First-principles data

Task: estimate the r2SCAN+D3(BJ) result for hexagonal NbS in No. 187 (uniaxial strain ε = +1.5% along [1$\bar{1}$00]).
Answer: density of states within about 0.2 eV of the Fermi level 0.590 states/eV per atom, mean Fermi velocity 5.814 10⁵ m/s, energy relative to the unstrained cell 2.731 meV/atom and uniaxial stress, positive in tension 3.638 GPa

Task: estimate the r2SCAN meta-GGA result for cubic Fr$_{2}$KGaCl$_{6}$ in No. 225.
Answer: computed band gap 4.0 eV

Task: estimate the r2SCAN meta-GGA result for monoclinic BaEu$_{2}$Cu$_{6}$Al$_{3}$ in No. 12 (+2.4% isotropic strain within the (010) plane).
Answer: density of states within about 0.4 eV of the Fermi level 1.261 states/eV per atom, spin polarisation near the Fermi level 63.29 % and largest spin moment on one atom 6.537 μB

Task: estimate the GGA-PBEsol result for tetragonal FeIr$_{4}$In$_{3}$ in No. 123 (-2.4% isotropic strain within the (001) plane).
Answer: lattice constant a 4.117 Å, lattice constant c 7.321 Å, density 15.64 g/cm³, mean distance to the nearest neighbour 2.726 Å, shortest distance from Ir to its first shell of neighbours 2.697 Å and longest distance from Ir to its first shell of neighbours 2.911 Å

Q: What does DFT-LDA give for orthorhombic RhSn$_{2}$ in No. 62 (+3.6% shear, axes [001] and [100])?
A: The computed band gap is 0.0 eV.
Experimentally, unstrained RhSn2 (C16, I4/mcm) has a band gap of 0 eV (a metal, no gap).

Q: What does r2SCAN meta-GGA give for cubic K$_{2}$CaPbBr$_{6}$ in No. 225?
A: The hole mass (harmonic mean over directions) is 1.120 m_e.

Task: estimate the r2SCAN+rVV10 result for 1T-TaTe$_{2}$ in No. 164.
Answer: density of states within about 0.2 eV of the Fermi level 0.583 states/eV per atom and mean Fermi velocity 5.117 10⁵ m/s

Q: What does PET-MAD-S 1.6 (machine-learned potential) give for orthorhombic MgHF in No. 65?
A: The energy relative to the Pmn21 order is -1.089 meV/atom.

Task: estimate the PBE+U result for orthorhombic Eu$_{3}$RhB$_{4}$ in No. 71.
Answer: net magnetic moment 2.7 μB/atom

Q: What does r2SCAN+rVV10 give for triclinic C$_{14}$H$_{10}$N$_{4}$O$_{4}$ in No. 2 (at 1.5 GPa)?
A: The mean electron effective mass is 2.85 m_e.

Q: What does DD-PBE0 give for trigonal Na$_{2}$TiF$_{6}$ in No. 162?
A: The computed smallest direct gap is 10.37 eV.

Q: What does HSE06 hybrid DFT give for C15 LaAl$_{2}$?
A: The formation energy is -0.6 eV/atom.
Experimentally, LaAl2 (Fd-3m) has a formation enthalpy of -36 kcal/mol, or -0.52 eV/atom (298 K).